{"compound": "α-cristobalite SiO2(101) with 4.9 single silanols per nm²", "system": "band of the bend of OH bonded to Si (mixed with the Si-O stretch of OH bonded to Si; motion of the slab's own bonds; 3 modes per cell) at the reacting site before the step O-H* + Si(nPr)(OMe)3 → O-Si(OMe)3* + C3H8, 1.6 nm² cell", "method": "r2SCAN+rVV10", "share of the named motion in the band [%]": 62}